Calculated properties

With r2SCAN+rVV10, we obtain for BaAu2Ga2 (112) [I4/mmm, tetragonal] a work function Φ of 3.3 eV.